DFT results

protonolysis of SiCl(CH3)2(N(CH3)2) by HCl in the gas phase, yielding SiCl2(CH3)(N(CH3)2) and CH4
functional: transition-state theory with Eckart tunneling on r2SCAN-D4//ωB97X-D3(BJ)
remark: the same calculation in ωB97M-V missed its lab check on rates
decadic logarithm of the reaction rate constant in cm³ per molecule per second at 100 °C in the high-pressure limit: -33.3
decadic logarithm of the reaction rate constant in cm³ per molecule per second at 200 °C in the high-pressure limit: -29.1
decadic logarithm of the reaction rate constant in cm³ per molecule per second at 300 °C in the high-pressure limit: -26.3
decadic logarithm of the reaction rate constant in cm³ per molecule per second at 400 °C in the high-pressure limit: -24.4

Ir(111), with a quarter layer of O in fcc hollows (2×2), Cl atom (in Cl4Nb; bonded to Nb) of reacted NbCl5 (split into Cl4Nb (on Ir and O) and Cl (on Ir)), coverage 0.98 per nm²
functional: RPBE ΔSCF on r2SCAN+rVV10 geometries
remark: not checked against measurements; other products may be lower
ΔE_B(Cl 2p3/2) + Φ(adsorbate-free surface), relative to the average over 5 Cl bonded to Nb in gaseous NbCl5: -2.62 eV

gaseous GeH3SiH2Cl
functional: ωB97X-D3(BJ)
net dipole moment: 1.36 D

amorphous gallium-zinc oxide (1:1 Ga:Zn), metal with the most spin at an O vacancy holding one H (charge 0; with one electron trapped on metals)
functional: DFT (r2SCAN)
remark: not checked against measurements; a learned potential made the glass; the isotropic part lacks core polarization; such forms are almost never the stable ones; most sites may ionize in a larger cell; some sites aren't minima in HSE06
mean ⁶⁷Zn Fermi-contact hyperfine coupling across 9 sites where that is Zn: 487 MHz
minimum Fermi contact coupling A_iso of ⁶⁷Zn over the 9 sites where that is Zn: 340 MHz
max A_iso(⁶⁷Zn) over 9 sites where that is Zn: 721 MHz
1σ spread of ⁶⁷Zn A_iso over 9 sites where that metal is Zn: 145 MHz

4-atom Mn cluster on α-cristobalite SiO2(101) at 4.9 F nm⁻², most stable three-dimensional or standing geometry
functional: r2SCAN+rVV10
shortest Mn-Mn distance in the cluster: 2.73 Å
nearest-neighbour distance to surface F: 3.00 Å
Q_Bader of the cluster: 0.15 e
sum of the Hirshfeld spin moments of the cluster atoms: 19.8 Bohr magnetons
binding energy of the cluster to the surface, relative to the free cluster in the same frozen geometry (positive if bound): 0.35 eV

amorphous indium-gallium oxide (1:5 In:Ga), O atom (bonded to 3 Ga at 1.81 to 2.06 Å), quenched structure 3, no defects
functional: r2SCAN with semicore states
remark: such values missed their lab check; a learned potential made the glass
¹⁷O NMR quadrupolar coupling parameter C_Q: 5.19 MHz

the transition state of the gas-phase protolysis TaH3Cp2 + CH3SH → TaH2(CH3S)Cp2 + H2, singlet path
functional: ωB97X-D3(BJ)
d(Ta–H) of the breaking bond: 1.94 Å
MBO of the breaking Ta–H bond: 0.43
d(H–S) of the breaking bond: 1.73 Å
MBO of the breaking H–S bond: 0.30
Ta-S distance (forming bond): 2.82 Å
Mayer's bond order for the nascent tantalum-sulfur bond: 0.62

near-interface C_O defect in a-Al2O3/In2O3(001) (bixbyite), 2.5 Å away from interface 1, within the bixbyite In2O3
functional: TASK
remark: one site in one model; shallow levels aren't counted; the defect moves or rebonds away from this site; includes a wider rearrangement of the stack
stable defect charge at E_F = 0, with E_F measured from the VBM of bixbyite In2O3: 6 e
energetically favored defect charge for a Fermi energy at the bottom of the bixbyite In2O3 conduction band: 2 e

reaction Cu(hfac)(vtms)* → Cu(vtms)* + hfac* on Al-terminated θ-CuAl2(001) precovered with 13.7 H per nm², 1.83 nm² cell, hfac: hexafluoroacetylacetonate, vtms: vinyltrimethylsilane, SiC5H12
functional: r2SCAN+rVV10//rev-vdW-DF2
remark: the same calculation in rev-vdW-DF2 missed its lab check on clean surfaces' barriers; the surface itself rearranges; the layer rearranges into a higher form than its reference, and a lower one may exist; may include a further rebuilding of the surface
energy of the activated complex relative to the reactant in the gas phase: -2.62 eV

amine-functionalized monoclinic HfO2(001) bearing 3.8 bridging NH2 and 3.8 bridging OH groups per square nanometer, surface Hf atom (bonded to 5 O and N, and to Cl of the adsorbate; 1.3 Å below the adsorbate-free surface's top heavy atom; one of 2 alike) beside intact adsorbed HfCl4, adsorbed at a surface density of 0.95 × 10¹⁴ per cm²
functional: PBEsol ΔSCF on r2SCAN+rVV10 geometries
remark: its lab check passed, but had no case like this; the surface is metastable, as it has a lower form; its calibration, in a metal, may not carry over; less sure for a transition metal in a compound
binding energy E_b of the hafnium 4f7/2 level with respect to the vacuum level of the surface without adsorbates (calibrated to one measured line): 20.19 eV

In-Ga-Zn oxide (amorphous, 2:1:1 metal atomic ratio), O atom (bonded to 3 In and 1 Ga; 3.62 Å from the defect) at an O vacancy with one H 2.1 Å away (charge -1; as H on metal; the missing O was bonded to 2 In and 1 Ga; the metals nearest to the vacant site are Ga at 1.5 Å, In at 1.7 Å, In at 2.3 Å, Ga at 3.8 Å and In at 3.9 Å)
functional: DFT (r2SCAN)
remark: not checked against measurements; a learned potential made the glass; metals trap two of the electrons, and in HSE06 such forms are almost never as stable as charge +1; without the cell's charged background, about 0.2 eV higher per unit of positive charge; with the core hole its sign may differ
initial-state O 1s binding energy relative to the average for oxygen in the defect-free film: -0.41 eV
initial-state O 1s core-level binding energy shift relative to the same atom in the defect-free structure: -0.05 eV

a free-standing (111) film of 6 cation layers cut from polar orthorhombic (Pca21) Hf0.5Zr0.5O2, polar axis c, Hf and Zr in alternate planes, with 1 × (OH⁻ added on the positive face and H⁺ added on the negative face), doped with 1 Si for Hf per 45 Å² cell, dopants in the middle layers
functional: r2SCAN+rVV10
remark: not checked against measurements; sensitive to the arrangement of H; its sign can depend on which middle layer the dopants took
change in the vacuum level difference across the slab relative to the undoped slab (positively polarised face minus negatively polarised face): 0.33 eV